{"formula": "adsorbate-free Ir (111) facet", "case": "surface Ir atom (bonded to 9 Ir, and to Al of the adsorbate; level with the adsorbate-free surface's top heavy atom) beside intact adsorbed AlEt3, at a coverage of 0.98/nm²", "xc": "r2SCAN ΔSCF on r2SCAN+rVV10 geometries", "remark": "its lab check passed, but had no case like this; partly dissociated, with a bond stretched by over 18%", "Ir 4f7/2 core-level binding energy relative to EF (calibrated against one experimental peak) [eV]": 60.29, "Ir 4f7/2 binding energy shift relative to the substrate peak [eV]": -0.52, "initial-state part of BE(Ir 4f7/2) − BE(substrate Ir 4f7/2) [eV]": -0.61, "Ir 4f7/2 XPS shift due to final-state effects, measured from the substrate's own peak [eV]": 0.09}